At the rigid-ion Morse (force field) level, the (100) surface plane of ferroelectric orthorhombic zirconia (7.9 Å film) (remark: doubtful: the cells may differ in a second way, such as a distortion that only some of them made, so their differences needn't come from the stated change) shows a surface energy of 2.1 J/m2. Measurements on ZrO2 (monoclinic, P21/c) find a mean surface energy of 1.9 J/m² (surface enthalpy, derived from calorimetric data).
At the r2SCAN level, the (100) surface of ZnTeO4 in Pnma (14.6 Å film) (remark: doubtful: it includes the strain energy of another functional's geometry) shows a surface energy of 1.4 J/m2.